Computed values

Compound	Method	C-H bond length in the transition state (breaking bond) [Å]	dTS(H-O), forming bond [Å]	ν‡ (magnitude of the imaginary frequency, fixed slab) [cm-1]	net atomic Bader charges summed over the adsorbate in the transition state [e]	ZPE difference between transition state and initial state [eV]
CH2* + O* → CH* + OH* step on the (100) surface of Rh	rev-vdW-DF2	1.31	1.31	1386	-0.79	-0.03